Computed values

Eu2HfO4 in No. 14 by DFT-r2SCAN => ρ 8.65 g cm⁻³, energy relative to competing phases 32 meV/atom, E_coh 6.57 eV per atom
ErAu3 in No. 221 by DFT-PBE => ρ 15.54 g cm⁻³, energy relative to competing phases 167 meV/atom, density of states at the Fermi energy 0.49 per eV per atom
ZrBe2Si2 in No. 164, non-spin-polarized by DFT-r2SCAN => calculated E_gap 0.0 eV
ScMnZn in No. 91 by DFT-r2SCAN => formation energy from the elements -0.3 eV per atom